Within r2SCAN meta-GGA, C on Al's site in Ga7AlAs8 (F-43m) (an ordered alloy) is found to have a r_min(C–As), charge state q = +1 of 2.11 Å, an off-center displacement of C (charge state +1) of 0.01 Å, a r_min(C–As), charge state q = 0 of 2.13 Å, an off-center displacement of C (charge state 0) of 0.01 Å, a r_min(C–As), charge state q = -1 of 1.99 Å and an off-center displacement of C (charge state -1) of 1.08 Å.